We ran r²SCAN+rVV10 with HSE06 band edges on Li incorporated on the Ca sublattice (Li_Ca) in SrCa2BiN in P4/mmm and found that its (0/-1) CTL above the VBM is 0.00 eV and its (0/-1) CTL below the CBM is 0.83 eV.

When Zr incorporated on the La sublattice (Zr_La) in La3CuGeS7 in P63 is calculated with r²SCAN with HSE06 band edges (remark: further charges may be stable), the (+1/0) CTL above the VBM is 1.99 eV and the (+1/0) CTL below the CBM is 0.71 eV.

We ran r²SCAN on the Ca2TaN3(100) surface in Cmc21 (Ca termination above N) and found that its vertical relaxation of surface calcium (negative towards the centre of the slab) is -0.05 Å.

When the La3Ni(010) surface in Pnma (La termination above LaNi) is calculated with r²SCAN, the γ_surf is 0.79 J m⁻².

When the O vacancy (V_O) in layered perovskite Ca3Ti2O7 (4a site at (0, 0.32, 0.55)) is calculated with DD-RSH-CAM (remark: further charges may be stable), the (+2/+1) CTL above the VBM is 5.28 eV, the (+2/+1) CTL below the CBM is 0.01 eV, the (+1/0) CTL above the VBM is 5.29 eV and the (+1/0) CTL below the CBM is 0.00 eV.

When the InCrO4F(001) surface in C2/m (F termination above InO2) is calculated with r²SCAN, the vertical relaxation of surface fluorine (negative towards the centre of the slab) is 0.46 Å.

We ran r²SCAN on the (110) surface of Ti4N3 in Cmmm (ending in N over 2 Ti and, on the other side, ending in 2 Ti over 2 N) and found that its averaged surface energy E_surf is 2.92 J m⁻² and its average tensile surface stress (τ11 + τ22)/2 is 0.7 N/m.

We ran r²SCAN on the WRu3(0001) surface in P63/mmc (WRu3 termination above WRu3) and found that its vertical relaxation of surface tungsten (negative towards the centre of the slab) is -0.15 Å and its vertical relaxation of surface ruthenium (negative towards the centre of the slab) is -0.05 Å.